Calculated properties

At the DFT-r2SCAN level, a Rh substitutional in Ta in Im-3m, cubic (remark: not checked against measurements) shows a heat of solution of Rh from bulk rhodium of -1.44 eV.
At the DFT-r2SCAN level, an interstitial P atom in Ni3Si in Pm-3m, cubic (energetically preferred site, P with 6 Ni and 2 Si neighbors, referenced to P2 gas) (remark: not checked against measurements; the small cell strains the interstitial, raising its energy) shows a solution energy E_sol excluding zero-point energy of 1.99 eV and a dissolution energy including zero-point vibrational energy of 2.04 eV.
At the PBEsol on r2SCAN geometries level, interstitial Sb in TiSi2 in Cmcm (remark: not checked against measurements; it pushes an atom of Si off its site) shows a heat of solution of Sb from bulk antimony of 6.15 eV.
According to r2SCAN+rVV10 on rescaled r2SCAN geometries, interstitial B in V in Im-3m (most stable site, B next to 6 V, B taken from B2H6 with release of H2) (remark: the same calculation in r2SCAN missed its lab check on heats of solution; run without spin, though r2SCAN would give the crystal moments) has a solution energy E_sol excluding zero-point energy of 0.09 eV and a solution energy including r2SCAN zero-point energy of -0.24 eV.